Simulation summary

alpha-aluminium fluoride, Au interstitial defect by r2SCAN meta-GGA (remark: the guest may have taken a host atom's site) => shortest Au–Al separation, defect charge -1 2.35 Å